DFT results

## ScZrPd4Ga2 [P-6m2]
GGA-PBEsol results
bulk modulus: 150 GPa

## Ge3C [R3m]
PET-OMAD-S (machine-learned potential) results
bulk modulus: 95 GPa

## Ta2Nb [I4/mmm]
r²SCAN results
bulk modulus: 194 GPa

## ScZrV2Sb2 [I4mm]
PET-OMAD-S (machine-learned potential) results
bulk modulus: 120 GPa

## MnIrTe [F-43m]
MACE-MPA-0 (machine-learned potential) results
bulk modulus: 124 GPa

## NaLi2P [Fm-3m]
PET-OMat-S (machine-learned potential) results
bulk modulus: 39 GPa

## Ti4Al3 [P6/mmm]
GGA-PBEsol results
bulk modulus: 122 GPa

## TiIrSi [Pnma]
PET-OMAD-S (machine-learned potential) results
bulk modulus: 205 GPa

## InAl4N5 [Imm2]
GGA-PBEsol results
bulk modulus: 186 GPa

## AgZn2GaS4 [I-42m]
SevenNet-0 (machine-learned potential) results
bulk modulus: 64 GPa

## ZrTi3Cu4 [P4mm]
GGA-PBEsol results
bulk modulus: 140 GPa

## CaAuAl [P4/nmm]
GGA-PBEsol results
bulk modulus: 65 GPa

## Ba2AuP [R-3m]
GGA-PBEsol results
bulk modulus: 30 GPa

## Rb4IrO4 [C2/m]
MACE-MPA-0 (machine-learned potential) results
bulk modulus: 26 GPa

## GaAlSe2 [P-6m2]
LDA results
bulk modulus: 32 GPa

## TiRhNiAl [F-43m]
GGA-PBEsol results
bulk modulus: 195 GPa